Simulation summary

oxygen-deficient Sc-doped rutile TiO2 (2 Ti-site Sc and 1 O vacancy in 8 f.u.), (101) epilayer commensurately strained on MoO2, most stable atomic arrangement identified, sp. gr. P1, crystallographic axes of ideal rutile by DFT (PBEsol) (remark: not checked against measurements; undoped rutile TiO2 comes out much too soft; includes local shifts around the defects) => mean Ti polar displacement along the a axis 0.059 angstrom, average polar displacement of Ti along b 0.071 angstrom, c component of the average Ti polar displacement 0.000 angstrom, P_ion (formal charges) 8.2 μC/cm²
oxygen-deficient Al-doped rutile TiO2 (2 Ti-site Al and 1 O vacancy in 16 f.u.), lowest arrangement found, (110) film at -1% biaxial strain, space group Fmm2, the ideal rutile cell's axes a ≤ b by DFT (LDA) (remark: not checked against measurements; the rutile cell can't hold a distortion that may lower it; functionals disagree on how polar it is; for one orientation of the dopants; undoped rutile TiO2 comes out much too soft; includes local shifts around the defects) => mean Ti polar displacement along the a axis 0.028 angstrom, average polar displacement of Ti along b 0.028 angstrom, c component of the average Ti polar displacement 0.000 angstrom
perovskite SrTiO3 with 1 Zr for Ti in 4 formula units, (111) film at -2% biaxial strain, space group P1, pseudocubic axes a ≤ b ≤ c by DFT (PBEsol) (remark: not checked against measurements; for one orientation of the dopants; omits the quantum motion that keeps real SrTiO3 non-polar; includes local shifts around the defects) => mean Ti polar displacement along the a axis 0.026 angstrom, average polar displacement of Ti along b 0.006 angstrom, c component of the average Ti polar displacement 0.071 angstrom
oxygen-deficient Al-doped rutile TiO2 (2 Ti-site Al and 1 O vacancy in 8 f.u.), most stable candidate in the search, -2% biaxially strained (001) layer with Cm symmetry, rutile prototype axes with b ≥ a by DFT (LDA) (remark: not checked against measurements; undoped rutile TiO2 comes out much too soft; includes local shifts around the defects) => mean Ti polar displacement along the a axis 0.027 angstrom, average polar displacement of Ti along b 0.027 angstrom, c component of the average Ti polar displacement 0.044 angstrom, P_ion (formal charges) 10.4 μC/cm²
perovskite phase of BaTiO3, epitaxial (001) film, in-plane biaxial strain of +2%, orthorhombic Amm2, pseudocubic a ≤ b by DFT (LDA) (remark: not checked against measurements) => mean Ti polar displacement along the a axis 0.137 angstrom, average polar displacement of Ti along b 0.137 angstrom, c component of the average Ti polar displacement 0.000 angstrom
perovskite BaTiO3 with 1 Y for Ti and 1 Nb for Ti in 8 formula units, lowest arrangement found, stress-free, space group Cm, pseudocubic axes a ≤ b ≤ c by DFT (PBEsol) (remark: not checked against measurements; includes local shifts around the defects) => mean Ti polar displacement along the a axis 0.106 angstrom, average polar displacement of Ti along b 0.106 angstrom, c component of the average Ti polar displacement 0.182 angstrom
oxygen-deficient Mg-doped rutile TiO2 (2 Ti-site Mg and 2 O vacancies in 8 f.u.), most stable of the configurations tested, unstressed P1 structure, axes as in ideal rutile with a ≤ b by DFT (PBEsol) (remark: not checked against measurements; the rutile cell is probably only metastable; undoped rutile TiO2 comes out much too soft; includes local shifts around the defects) => mean Ti polar displacement along the a axis 0.120 angstrom, average polar displacement of Ti along b 0.030 angstrom, c component of the average Ti polar displacement 0.062 angstrom, P_ion (formal charges) 15.6 μC/cm²
perovskite-phase SrTiO3 with Y occupying 1 of the Sr sites and Al occupying 1 of the Ti sites in 8 formula units, stress-free P1 structure, one SQS configuration, axes of the pseudocubic cell with a ≤ b ≤ c by DFT (LDA) (remark: not checked against measurements; omits the quantum motion that keeps real SrTiO3 non-polar; includes local shifts around the defects) => mean Ti polar displacement along the a axis 0.011 angstrom, average polar displacement of Ti along b 0.025 angstrom, c component of the average Ti polar displacement 0.037 angstrom